Calculated properties

compound & case & theory & remark & result \\
\hline
non-crystalline SiCN hydrogenated to 21 at.% H (cell formula Si$_{46}$N$_{32}$C$_{26}$H$_{28}$) & one CH4 molecule, at the bottleneck of one cell, ring of 10 Si, 4 C and 6 N atoms, centered 1.18 Å from the nearest atom of the unperturbed glass, shortest contact H–H 1.65 Å & r²SCAN+rVV10 & not checked against measurements; the glass is a bond-switching model; for the intact gas, which may also react with the glass & barrier to permeation (highest point of the easiest path through the glass, relative to the free gas) 2.90 eV; barrier to diffusion (highest point of the easiest path through the glass, relative to the lowest site) 2.71 eV; zero-point correction to the barrier to permeation 0.17 eV \\
Si$_{40}$O$_{40}$N$_{18}$C$_{10}$H$_{14}$ model of amorphous SiOCN with 11 at.% hydrogen & one Ar atom, at one cell's limiting aperture, a ring window of 7 Si, 2 N and 5 O atoms, centered 1.81 Å from the closest atom of the undeformed glass, nearest contact Ar–O 2.50 Å & rev-vdW-DF2 on r²SCAN+rVV10 geometries & not checked against measurements; the glass is a bond-switching model & barrier to permeation (highest point of the easiest path through the glass, relative to the free gas) 2.74 eV; barrier to diffusion (highest point of the easiest path through the glass, relative to the lowest site) 3.01 eV \\
fluorinated silica glass (SiOF) at 7 at.% F (simulated as Si$_{36}$F$_8$O$_{68}$) & one H2 molecule, diffusion bottleneck of a single cell, in an Si7O7 ring, centered 2.06 Å from the closest atom of the guest-free glass, closest contact d(H–O) = 2.37 Å & r²SCAN on r²SCAN+rVV10 geometries & not checked against measurements; the glass is a bond-switching model & barrier to permeation (highest point of the easiest path through the glass, relative to the free gas) 0.32 eV; barrier to diffusion (highest point of the easiest path through the glass, relative to the lowest site) 0.36 eV \\
amorphous SiO2 of low density & one He atom, at one cell's bottleneck, in a ring of 9 Si and 9 O atoms, centred 2.69 Å from the nearest atom of the undisturbed glass, closest contact He to O 2.71 Å & PBE0-D3(BJ) on r²SCAN+rVV10 geometries & not checked against measurements; the glass is a bond-switching model & barrier to permeation (highest point of the easiest path through the glass, relative to the free gas) -0.02 eV; barrier to diffusion (highest point of the easiest path through the glass, relative to the lowest site) 0.03 eV \\